Calculated properties

DD-PBE0 on HSE06 geometries run on wurtzite aluminum nitride, pair made of silicon substituting for aluminum and a nitrogen vacancy defect, charge -1, spin 1/2, about Cs symmetry, nucleus: N with 1 Si at 1.87 Å and 3 Al at 1.90 to 1.93 Å, 4.13 Å from the atom with the most spin, mean of 2 alike finished: ¹⁴N isotropic hyperfine coupling constant = 8.76 MHz, ¹⁴N anisotropic hyperfine constant b (A∥ = a + 2b) = 0.79 MHz, ¹⁴N quadrupole coupling constant e²qQ/h = 1.00 MHz, Voronoi spin population of the atom = 0.018 electrons